With r²SCAN, we obtain for RbNa2NbO4 (I-42m) a magnetic moment of 0.00 μB/atom.
Calculations on YCu2As2 (P-3m1) with r²SCAN yield a magnetic moment of 0.00 μB/atom.
Calculations on CsLiMnTe2 (I-4m2) with r²SCAN yield a magnetic moment of 0.00 μB/atom.
With r²SCAN, we obtain for NpVB4 (Cmmm) a magnetic moment of 0.48 μB/atom.
Calculations on K2Si2O5 (Aea2) with r²SCAN yield a magnetic moment of 0.00 μB/atom.
Calculations on RbFeVO4 (I-4) with r²SCAN yield a magnetic moment of 0.00 μB/atom.
With r²SCAN, we obtain for CaAuP (P-6m2) a magnetic moment of 0.00 μB/atom.
Calculations on Zr4Ga2As3S3 (Cmm2) with GGA-PBE yield a magnetic moment of 0.00 μB/atom.